{"formula": "freestanding Hf0.5Zr0.5O2 membrane with (101) faces and 6 cation layers, derived from the tetragonal P42/nmc polymorph", "case": "orientation referred to a 3.6 × 3.6 × 5.2 Å cell, alternate Hf and Zr planes, clean slab, 2 In replacing Hf and 1 O vacancy per 45 Å² lateral cell, dopants at the surface cation layer", "xc": "LDA on r2SCAN+rVV10 geometries", "remark": "not checked against measurements; includes the doped film's leaving its phase", "E_sol per In (bixbyite In2O3 → monoclinic HfO2) [eV per In]": -0.136, "change in vacuum-level discontinuity on dopant incorporation (surface near the dopants minus remote surface) [eV]": 1.68}